## NbO4Ti in I-4m2
MACE-MPA-0 (machine-learned potential) results
ΔE (vs. Pmn21 phase): -17.16 meV atom⁻¹

## SnO in Fm-3m
SevenNet-0 (machine-learned potential) results
remark: doubtful: it includes the strain energy of another functional's geometry
ΔE (vs. Pmn21 phase): 389.7 meV atom⁻¹